First-principles data

According to r2SCAN, Ga₂AuSr₈ (C2/m) has a per-atom electron population of the occupied Au(5d) states of 9.9, an occupied Au 5d band centre relative to EF of -4.34 eV, a per-atom electron population of the occupied Ga(4s) states of 1.7, an occupied Ga 4s band centre relative to EF of -5.52 eV, a per-atom electron population of the occupied Ga(4p) states of 3.7 and an occupied Ga 4p band centre relative to EF of -0.85 eV. At the r2SCAN+U level, CoNiCuO₄ (Imma) shows an atomic volume of 9.5 Å3/atom. At the r2SCAN level, Ga₄PtMg (Cmcm) shows an ε2 at 3 eV excluding the intraband (Drude) term of 15 and an ε2 at 5 eV excluding the intraband (Drude) term of 6.0. According to r2SCAN, Mg3RhSn2 (Immm) has an atomic volume of 20.6 Å3/atom.